{"formula": "pristine W(110)", "case": "Ru atom (in C8H10O2Ru; bonded to 6 C, and to 2 W of the surface) of the adsorbed product of the step Ru(dmbd)(CO)3 → Ru(dmbd)(CO)2* + CO* (dmbd = 2,3-dimethylbutadiene), surface concentration Γ = 0.88 nm⁻²", "xc": "r2SCAN ΔSCF on r2SCAN+rVV10 geometries", "remark": "not checked against measurements; the product may have lower forms; less sure for a transition metal in a compound", "core-level Ru 3d5/2 binding-energy shift (relative to Ru bonded to 7 C in gaseous Ru(dmbd)(CO)3, after adding the adsorbate-free surface's work function) [eV]": -2.16, "initial-state part of the Ru 3d5/2 shift (relative to Ru bonded to 7 C in gaseous Ru(dmbd)(CO)3, after adding the adsorbate-free surface's work function) [eV]": 0.45, "final-state (screening) part of the Ru 3d5/2 shift (relative to Ru bonded to 7 C in gaseous Ru(dmbd)(CO)3, after adding the adsorbate-free surface's work function) [eV]": -2.61}
{"formula": "F-covered Si(100)-p(2×1) with all dimers doubly occupied (one F per dimer Si)", "case": "Ru atom (in O2Ru; bonded to 2 O, and to 2 Si of the surface) of reacted RuO4 (split into O2Ru (on Si) and 2 × O (on Si)), surface concentration Γ = 0.85 nm⁻²", "xc": "HSE06 ΔSCF on r2SCAN+rVV10 geometries", "remark": "not checked against measurements; other products may be lower; less sure, as electrons probably drifted into a level that the hole pulls down; less sure for a transition metal in a compound", "core-level Ru 3d5/2 binding-energy shift (relative to Ru bonded to 4 O in gaseous RuO4) [eV]": -7.54}